With DFT-r2SCAN, we obtain for B₂KNbO₆ [R3̄, #148] a ΔH_f of -2.7 eV/atom. Calculations on Ca₄OPSb [I4mm, #107] with r2SCAN+rVV10 yield a ΔH_f of -1.9 eV/atom. Calculations on PRhY [P6₃/mmc, #194] with DFT-r2SCAN yield a ΔH_f of -1.4 eV/atom. With DFT-PBE, we obtain for ILuNd₂O₄ [P4/mmm, #123] a ΔH_f of -3.0 eV/atom. Calculations on Ge₂Na₄P₃Zn₃ [P3m1, #156] with r2SCAN+rVV10 yield a ΔH_f of -0.4 eV/atom. With DFT-PBE, we obtain for Al₂B₃Cu₅S₁₀ [C2, #5] a ΔH_f of -0.5 eV/atom. Calculations on B₁₉CoFe₈Mn₁₁ [P1, #1] with DFT-r2SCAN yield a ΔH_f of -0.4 eV/atom. Calculations on MgN₂Zr [R3̄m, #166] with DFT-r2SCAN yield a ΔH_f of -1.6 eV/atom. Calculations on Cl₃CoTl [Pnma, #62] with r2SCAN+U+rVV10 yield a ΔH_f of -1.1 eV/atom. Experimentally, CO3Pb (cerussite, Pnma) has a formation enthalpy of -699.2 kJ/mol (298.15 K). Calculations on CO₃Pb [R3m, #160] with r2SCAN+rVV10 yield a ΔH_f of -1.5 eV/atom. Calculations on Be₃PTi₂ [P6₃/mmc, #194] (treated as non-magnetic) with DFT-r2SCAN yield a ΔH_f of -0.5 eV/atom. With DFT-r2SCAN, we obtain for CsAg3O4 [P4/mmm] (no spin) a ΔH_f of -0.4 eV/atom.